Calculated properties

HSE06-D3//r²SCAN+rVV10 run on SiMe3(OMe) adsorbed on amorphous SiO2 with 2.1 OSiMe3 and 2.1 OH per nm², coverage 0.69 per nm², intact (remark: not checked against measurements; one small patch, and a learned potential made the glass) finished: adsorbate binding energy Eb (more negative = stronger binding) = -0.90 eV